{"compound": "HCl on clean Ta(110)", "system": "molecularly adsorbed at 0.81 per nm²", "method": "r2SCAN+rVV10", "remark": "at best metastable, as a reacted form is lower in r2SCAN+rVV10", "net Bader charge on the adsorbate [e]": -0.03, "work function change on adsorption [eV]": -0.48}
{"compound": "Sn(iPr)(NMe2)3 adsorbed on bare Cu(111)", "system": "molecularly adsorbed at 0.67 per nm²", "method": "rev-vdW-DF2", "remark": "the same calculation in r2SCAN+rVV10 missed its lab check; partly dissociated, with a bond stretched by over 18%; at best metastable, as a reacted form is lower in r2SCAN+rVV10", "adsorption energy (negative if bound) [eV]": -1.77}
{"compound": "one F atom replacing one O atom in amorphous In-Ga-Zn oxide (In:Ga:Zn atomic ratio 1:3:6)", "system": "E_F at CBM, vs. ½F₂ and ½O₂, original O-site coordination: 1 Ga (1.84 Å) + 3 Zn (1.99, 2.01, 2.07 Å)", "method": "DD-PBE0", "remark": "a learned potential made the glass; not checked against measurements; one site in one model", "formation energy (charge +1) [eV]": -0.15, "formation energy (charge -1) [eV]": 0.09}
{"compound": "wurtzite AlN with 33.3% Lu on the cation sublattice", "system": "unstressed, one Al₃₂Lu₁₆N₄₈ SQS, uniform polarity inversion across the flat-layer hexagonal state", "method": "HSE06 on r2SCAN+rVV10 geometries", "remark": "not checked against measurements", "switching barrier [meV per formula unit]": 171.9}
{"compound": "H-covered Si(001)-2×1", "system": "reaction PH3(g) + H* → PH2* + H2(g) (exchange with a surface group; the two bonds swap partners) at a surface Si atom, slab model with a 2.36 nm² lateral cell", "method": "transition-state theory on HSE06-D3(BJ)//r2SCAN+rVV10", "remark": "not checked against measurements", "log10 of the rate of crossing the barrier in s⁻¹ (from the gas at 1 Torr, per free site, 400 °C)": -11.0, "log10 of the rate of crossing the barrier in s⁻¹ (from the gas at 1 Torr, per free site, 600 °C)": -7.7, "log10 of the rate of crossing the barrier in s⁻¹ (from the gas at 1 Torr, per free site, 800 °C)": -5.6, "log10 of the rate of crossing the barrier in s⁻¹ (from the gas at 1 Torr, per free site, 1000 °C)": -4.2, "log10 of the rate constant of crossing the barrier in s⁻¹ (from the adsorbed state, 400 °C)": -3.6, "log10 of the rate constant of crossing the barrier in s⁻¹ (from the adsorbed state, 600 °C)": 0.0}
{"compound": "gas-phase protolysis Ti(N(CH3)2)4 + NH3 → Ti(N(CH3)2)3(NH2) + HN(CH3)2", "method": "transition-state theory with Eckart tunneling on ωB97M-V//ωB97X-D3(BJ)", "remark": "this method missed its lab check on rates", "log10 of the rate constant in cm³ molecule⁻¹ s⁻¹ (100 °C, high-pressure limit)": -21.5, "log10 of the rate constant in cm³ molecule⁻¹ s⁻¹ (200 °C, high-pressure limit)": -20.0, "log10 of the rate constant in cm³ molecule⁻¹ s⁻¹ (300 °C, high-pressure limit)": -18.9, "log10 of the rate constant in cm³ molecule⁻¹ s⁻¹ (400 °C, high-pressure limit)": -18.1}
{"compound": "4H-silicon carbide", "system": "substitutional B impurity at the Si site (B_Si), at the h site of Si, total magnetic moment 1 μ_B for q = 0 and 0 μ_B for q = -1", "method": "DD-r2SCAN", "remark": "such barriers missed their lab check, and real ones can be far lower", "classical capture barrier from the configuration-coordinate curves (electron capture at charge 0) [eV]": 1.78}
{"compound": "W(110), with half a layer of O in threefold hollows (2×1)", "method": "RPBE", "work function [eV]": 5.0}
{"compound": "an isolated pair of neutral Co and Cs atoms", "system": "lowest electronic state found, head-on collision, by centre-of-mass energy", "method": "scalar-relativistic r2SCAN", "remark": "not checked against measurements", "distance of closest approach (at 300 eV) [Å]": 0.864, "distance of closest approach (at 1000 eV) [Å]": 0.628, "distance of closest approach (at 3000 eV) [Å]": 0.4517}
{"compound": "Ba1 Tl2", "space_group": "P6₃/mmc", "system": "geometry optimized at the r²SCAN level", "method": "HSE06 + Boltzmann transport with a constant relaxation time", "remark": "the same calculation in r2SCAN missed its lab check on Hall coefficients for a constant mean free path; the mean Hall coefficient's sign depends on the scattering that is assumed", "ordinary weak-field Hall coefficient at 295 K (negative if electron-like) (field along a) [×10⁻¹⁰ m³/C]": -14.5, "ordinary weak-field Hall coefficient at 295 K (negative if electron-like) (field along c) [×10⁻¹⁰ m³/C]": -54.6, "ordinary weak-field Hall coefficient at 295 K (negative if electron-like) (averaged over directions) [×10⁻¹⁰ m³/C]": -27.9}
{"compound": "the reactant complex of the gas-phase reaction Si(CH3)3(NHSi(CH3)3) + Si(NH2)4 → Si(CH3)3(NHSi(NH2)3) + Si(CH3)3(NH2)", "system": "singlet; second reactant: a molecular model of an amino group; surface modeled: silicon nitride", "method": "ωB97X-D3(BJ)", "entropy at 298 K and 1 bar relative to the separated reactants [J/(mol K)]": -170.0, "total Hirshfeld charge on the first reactant's atoms [e]": -0.02}
{"compound": "reaction MoF₆(g) + SiH₃N(CH₃)₂(g) → Mo(N(CH₃)₂)F₅(g) + SiH₃F(g) (ligand exchange)", "method": "transition-state theory with Eckart tunneling on PBE0-D3(BJ)//ωB97X-D3(BJ)", "remark": "not checked against measurements; overstated, as the saddle lies below the reactants", "log10 of the rate constant in cm³ molecule⁻¹ s⁻¹ (100 °C, high-pressure limit)": -17.7, "log10 of the rate constant in cm³ molecule⁻¹ s⁻¹ (200 °C, high-pressure limit)": -17.4, "log10 of the rate constant in cm³ molecule⁻¹ s⁻¹ (300 °C, high-pressure limit)": -17.1, "log10 of the rate constant in cm³ molecule⁻¹ s⁻¹ (400 °C, high-pressure limit)": -16.9}
{"compound": "B4 Ir3 Sc1", "space_group": "P6₃/m", "system": "geometry optimized at the r²SCAN level", "method": "r2SCAN", "ballistic conductance per area (across the (0001) plane) [×10¹⁵ S/m²]": 0.166, "ballistic conductance per area (across the (10-10) plane) [×10¹⁵ S/m²]": 0.128, "ballistic conductance per area (across the (11-20) plane) [×10¹⁵ S/m²]": 0.128, "ballistic conductance per area (across the (10-11) plane) [×10¹⁵ S/m²]": 0.156}
{"compound": "amorphous InGaZnO4 of low density (5.24 g/cm³)", "system": "O atom (neighbours Ga at 1.94 Å (which has 5 O), Zn at 1.97 Å (4 O), Zn at 2.09 Å (4 O), In at 2.16 Å (5 O)), defect-free, quenched sample 1, 1 eV broadening, energy scale calibrated to ZnO's measured peak", "method": "LAK with a full core hole on r2SCAN geometries", "remark": "not checked against measurements; a learned potential made the glass", "peak cross-section of the O K-edge absorption (1st of 3 peaks) [Mb]": 1.11, "peak cross-section of the O K-edge absorption (2nd of 3 peaks) [Mb]": 0.68, "peak cross-section of the O K-edge absorption (3rd of 3 peaks) [Mb]": 0.85}
{"compound": "the reaction Ir(MeCp)(chd)(g) + 63/2 O3(g) → Ir(s) + 12 CO2(g) + 63/2 O2(g) + 15/2 H2O(g)", "system": "chd: 1,3-cyclohexadiene", "method": "RPBE//rev-vdW-DF2", "remark": "this method missed its lab check, putting depositions too far uphill", "electronic reaction energy [eV]": -111.78, "reaction free energy with each gas at 1 bar (200 °C) [eV]": -124.10, "reaction free energy with each gas at 1 bar (300 °C) [eV]": -126.79, "reaction free energy with each gas at 1 bar (400 °C) [eV]": -129.41}
{"compound": "gas-phase ion-pair dissociation e⁻ + MoBr₄ → MoBr₃⁺ + Br⁻ + e⁻", "method": "r2SCAN-D4//ωB97X-D3(BJ)", "remark": "not checked against measurements", "thermochemical threshold energy at 0 K [eV]": 8.23}
{"compound": "singly charged C₉H₆NO anion in the aqueous phase", "system": "singlet; ligand, in any protonation state: 8-hydroxyquinolinate", "method": "B3LYP-D4/C-PCM with no outer waters", "highest harmonic wavenumber [cm-1]": 3201}
{"compound": "the reaction CH3C(C)CH2* → CH2C(C)CH2* + H* on Mo/N-terminated β-Mo2N(001)", "method": "optB88-vdW//rev-vdW-DF2", "remark": "not checked against measurements", "reaction energy (each species adsorbed separately) [eV]": -0.45}
{"compound": "Al5 Mo1", "space_group": "R3̄c", "method": "RPBE + Boltzmann transport", "remark": "the same calculation in r2SCAN missed its lab check", "phonon-limited resistivity at 295 K (along a) [μΩ cm]": 22.2, "phonon-limited resistivity at 295 K (along c) [μΩ cm]": 22.1, "phonon-limited resistivity at 295 K (averaged over directions) [μΩ cm]": 22.1}
{"compound": "cleavage of the Zr–O bond by HCl in water for the Zr(OH)₃-OZr(OH)₃ cluster model of ZrO₂", "system": "pathway with the new ligand coordinating to the metal first, 3 additional explicit waters, preformed etchant complex at 1 mol/L", "method": "ωB97M-V/SMD//B3LYP-D4", "remark": "this method missed its lab check; the change with temperature is unreliable; the metal has fewer neighbors than in many solids, so may react far more easily than its film; the metal may hold too few waters; ωB97M-V's barriers on metals are below measured ones; forms with a further bridge, which can be much lower, were left out", "Gibbs energy barrier at 80 °C (largest rise from the reactants or any minimum reached first) [kJ/mol]": 51.2, "log10 of the Eyring rate per bond in s⁻¹ (80 °C, 1 mol/L of preassociated etchant)": 5.3}
{"compound": "adsorbate-free Co(0001) surface", "system": "ordered monolayer of the alcohol C4H10O (R-OH → RO* + ½ H2, R = butyl), areal density 5.44 nm⁻², 2-molecule supercell", "method": "optB88-vdW on rev-vdW-DF2 geometries", "remark": "this kind of calculation missed its lab check; such changes were mostly too negative; noisy by about 0.05 eV", "change in work function on coating [eV]": -1.96}
{"compound": "Hf₀.₅Zr₀.₅O₂:Ce (Pca2₁, Ce on 6.25% of cation sites)", "system": "(111) thin film, in-plane biaxial strain -3%, one Hf₁₅Zr₁₅Ce₂O₆₄ quasirandom supercell, homogeneous ferroelectric switching along the polar/spacer layer-exchange path", "method": "HSE06 on r2SCAN+rVV10 geometries", "remark": "not checked against measurements", "switching barrier [meV per formula unit]": 9.0}
{"compound": "gaseous SnH2(OH)⁺", "system": "singlet, cation of: dihydrido(hydroxo)tin", "method": "ωB97X-D3(BJ)", "zero-point energy [eV]": 0.731, "lowest harmonic wavenumber [cm-1]": 452, "highest harmonic wavenumber [cm-1]": 3840}
{"compound": "gaseous SiCl3(O2CH)", "method": "PBE0-D3(BJ)", "Si-Cl distance (centre to ligand) [Å]": 2.018, "shortest Si-O distance (centre to ligand) [Å]": 1.656, "longest Si-O distance (centre to ligand) [Å]": 2.982, "intrinsic atomic orbital charge on the central Si [e]": 1.31, "Bader charge on the central Si [e]": 3.05}
{"compound": "gas-phase ion-pair formation e⁻ + HfCl3(NEt2) → HfCl3⁻ + NEt2⁺ (rearranged) + e⁻", "method": "ωB97M-V//ωB97X-D3(BJ)", "remark": "not checked against measurements", "thermochemical threshold energy at 0 K [eV]": 7.98}
{"compound": "AlMe2Cl adsorbed on bare amorphous HfO2", "system": "molecularly adsorbed at 0.84 per nm²", "method": "r2SCAN+rVV10", "remark": "not checked against measurements; one small patch, and a learned potential made the glass", "adsorption energy (against half a free [AlMe2Cl]2 molecule) [eV]": -2.55}
{"compound": "α-cristobalite SiO2(101) with 4.9 single silanols per nm²", "system": "band of the rock of CH3 bonded to Si (the 3rd highest in wavenumber of 4 such; one mode per cell) at the reacting site after the step O-H* + SiMe3Cl → O-SiMe2Cl* + CH4, 1.6 nm² cell", "method": "r2SCAN+rVV10", "remark": "such values missed their lab check in r2SCAN+rVV10; the product may have lower forms", "harmonic wavenumber [cm-1]": 751, "harmonic wavenumber with D in place of H [cm-1]": 583}
{"compound": "surface reaction BF* + H* → HF* + B* on the Mo(321) surface", "method": "harmonic transition-state theory on rev-vdW-DF2", "remark": "this method missed its lab check on barriers; only an estimate, as no saddle converged", "log10 of the forward rate constant in s⁻¹ (200 °C, per site at unit coverages)": -4.8, "log10 of the forward rate constant in s⁻¹ (300 °C, per site at unit coverages)": -1.5, "log10 of the forward rate constant in s⁻¹ (400 °C, per site at unit coverages)": 0.7, "log10 of the backward rate constant in s⁻¹ (300 °C, per site at unit coverages)": 13.1}
{"compound": "bare Mo(110) versus bare amorphous HfO2", "system": "initial uptake of MoCl5 after the inhibitor aniline (100 Pa; a full layer wherever it stays), p_precursor = 10 Pa", "method": "transition-state theory on rev-vdW-DF2//r2SCAN+rVV10 (no better than guessing on published processes)", "remark": "this method missed its lab check on sticking probabilities; first steps on ideal surfaces, not a film's selectivity; one patch of a glass that a learned potential made; the limits are for a further step that takes 1 s or no time; this approach missed its lab check on selectivity; uptake on bare HfO2 may be too high", "lower limit of log10 of the uptake rate on Mo(110) over that on bare HfO2 (250 °C)": -2.9, "upper limit of log10 of the uptake rate on Mo(110) over that on bare HfO2 (250 °C)": 0.0}
{"compound": "gas-phase reaction SiMe3(NMe2) + H2O → SiMe2(NMe2)(OH) + CH4", "method": "ωB97M-V//PBE0-D3(BJ)", "reaction enthalpy at 298 K [kJ/mol]": -112.4, "Gibbs energy of reaction at 298 K and 1 bar [kJ/mol]": -110, "Gibbs energy of reaction at 500 K and 1 bar [kJ/mol]": -108, "Gibbs energy of reaction at 700 K and 1 bar [kJ/mol]": -106}
{"compound": "a-InGaZnO (In:Ga:Zn = 1:2:1)", "system": "Ga atom (neighbours O at 1.94, 1.96, 2.00, 2.03, 2.07 and 2.12 Å; nearest metal Zn at 2.99 Å; 3.47 Å from the defect) at interstitial H (charge 0; as H on metal; nearest metals Zn at 1.7 Å, Zn at 2.6 Å, Ga at 2.9 Å, Ga at 3.2 Å and Zn at 3.3 Å)", "method": "LAK on r2SCAN geometries", "remark": "a learned potential made the glass; the structure isn't a minimum in HSE06; this form is never the stable one in HSE06", "net s spin on the atom (in its PAW sphere) [electrons]": -0.002, "net p spin on the atom (in its PAW sphere) [electrons]": -0.002, "net d spin on the atom (in its PAW sphere) [electrons]": 0.001}
{"compound": "Kr + Lu system (two neutral atoms in free space)", "system": "lowest-energy electronic state found", "method": "scalar-relativistic r2SCAN", "highest occupied orbital energy (3.75 Å apart) [eV]": -2.57}